DFT results

We ran r2SCAN + spin-orbit coupling on ordered CuGa0.5Al0.5O2 (No. 164) and found that its undoped a-axis Seebeck coefficient at 900 K is -311 μV K⁻¹ and its thermoelectric power of the undoped crystal parallel to the c axis at 900 K is -858 μV K⁻¹.

When Ba3Bi2O6 (No. 139) is calculated with r2SCAN + spin-orbit coupling (remark: The undoped crystal's own electrons and holes change the coefficient by 10 μV/K or more up to 10¹⁸ per cm³ at 600 K and up to 10¹⁹ at 900 K, and the second set's often at heavier doping and lower temperature too. Those values hang on the gap, and on giving electrons and holes the same relaxation time. r2SCAN usually makes a gap too narrow. HSE06 gives these bands a gap of 1.00 eV), the undoped a-axis Seebeck coefficient at 300 K is 427 μV K⁻¹ and the thermoelectric power of the undoped crystal parallel to the c axis at 300 K is -1218 μV K⁻¹.

When Ca3LaP2N (No. 71) is calculated with HSE06 + spin-orbit coupling, the undoped a-axis Seebeck coefficient at 900 K is -795 μV K⁻¹, the intrinsic Seebeck coefficient along the b axis at 900 K is 744 μV K⁻¹ and the thermoelectric power of the undoped crystal parallel to the c axis at 900 K is -810 μV K⁻¹.

When BiInSeS2 (No. 11) is calculated with HSE06 + spin-orbit coupling, the Seebeck coefficient S of the undoped material at 900 K along the axis of second-highest conductivity is 27 μV K⁻¹ and the intrinsic Seebeck coefficient along the least conductive principal axis at 900 K is 48 μV K⁻¹.

We ran HSE06 + spin-orbit coupling on AlSnSe (No. 166) and found that its undoped a-axis Seebeck coefficient at 300 K is -8 μV K⁻¹, its undoped a-axis Seebeck coefficient at 600 K is -15 μV K⁻¹ and its thermoelectric power of the undoped crystal parallel to the c axis at 300 K is -46 μV K⁻¹.

We ran HSE06 + spin-orbit coupling on Sb2Te2Se (No. 160) and found that its Seebeck coefficient at zero doping and T = 600 K is 16 μV K⁻¹ and its Seebeck coefficient at zero doping and T = 900 K is 11 μV K⁻¹.

We ran HSE06 + spin-orbit coupling on Hf2N2Se (P63/mmc) and found that its undoped a-axis Seebeck coefficient at 600 K is -290 μV K⁻¹ and its undoped a-axis Seebeck coefficient at 900 K is -220 μV K⁻¹.

When La4As2O4S5 (P1) is calculated with r2SCAN + spin-orbit coupling, the Seebeck coefficient at zero doping and T = 900 K is -128 μV K⁻¹.

We ran HSE06 + spin-orbit coupling on GaGeS (R-3m) and found that its Seebeck coefficient at zero doping and T = 300 K is -176 μV K⁻¹.

We ran r2SCAN + spin-orbit coupling on TlBS3 (No. 14) and found that its intrinsic Seebeck coefficient along the direction of highest electrical conductivity at 900 K is -176 μV K⁻¹ and its intrinsic Seebeck coefficient along the least conductive principal axis at 900 K is -16 μV K⁻¹.

We ran r2SCAN + spin-orbit coupling on CsSb2S4 (No. 2) and found that its Seebeck coefficient S of the undoped material at 900 K along the axis of second-highest conductivity is 239 μV K⁻¹ and its intrinsic Seebeck coefficient along the least conductive principal axis at 900 K is -69 μV K⁻¹.

When Ba4BiAsO (No. 107) is calculated with r2SCAN + spin-orbit coupling (remark: The undoped crystal's own electrons and holes change the coefficient by 10 μV/K or more up to 10¹⁸ per cm³ at 600 K and up to 10¹⁹ at 900 K, and the second set's often at heavier doping and lower temperature too. Those values hang on the gap, and on giving electrons and holes the same relaxation time. r2SCAN usually makes a gap too narrow. HSE06 gives these bands a gap of 0.70 eV), the undoped a-axis Seebeck coefficient at 300 K is -8 μV K⁻¹.